Simulation summary

| Crystal | Case | Method | Remark | O 1s BE shift (initial state only) vs. mean O BE of the defect-free film [eV] | Initial-state O 1s core-level binding energy shift relative to the same atom in the defect-free structure [eV] |
|---|---|---|---|---|---|
| In-Zn-O in the amorphous phase (In:Zn at. ratio 1:2) | O atom (bonded to 3 In and 1 Zn; 3.29 Å from the defect) at an O vacancy holding one H (charge +1; as H on metal; the missing O was bonded to 1 In and 3 Zn; nearest metals Zn at 1.7 Å, In at 1.9 Å, Zn at 2.2 Å, Zn at 2.7 Å and In at 3.3 Å) | r2SCAN meta-GGA | not checked against measurements; a learned potential made the glass; without the cell's charged background, about 0.2 eV higher per unit of positive charge; with the core hole its sign may differ | 0.20 | -0.02 |